{"compound": "tetragonal zinc dihydride", "space_group": "P42/mnm, No. 136", "system": "in the unit cell of MgH2", "method": "DFT (r2SCAN)", "mean distance between the zinc site and the 6 closest atoms [Å]": 1.942}
{"compound": "Ru2CuAl6", "space_group": "C2/m", "system": "at 2.5 GPa", "method": "DFT (r2SCAN)", "maximum distance from Ru to its first-shell neighbors [Å]": 3.172, "ΔV/V0 [%]": -1.529}